When CoNiGeSi (space group Pm) (+2% biaxial strain in the (001) plane) is calculated with LAK, the density of states within about 0.4 eV of the Fermi level is 0.321 states/eV per atom.

When LaScAl2O6 (space group P-3m1, trigonal) is calculated with PBEsol, the electron effective mass is 0.40 m_e.

We ran PBEsol on fluorite-type SnO2 and found that its formation energy is -1.49 eV/atom. Experiment gives SnO2 (tetragonal, P42/mnm) a formation enthalpy of -577.6 kJ/mol (298.15 K).

We ran GFN1-xTB (tight binding) on Al5GaP6 (space group P31m, trigonal) and found that its bulk modulus is 67 GPa.